Computed values

| Crystal | Space group | Functional | Magnetic moment per atom [μB per atom] |
|---|---|---|---|
| CeRh₂B₂C | I4/mmm, tetragonal | PBE | 0.03 |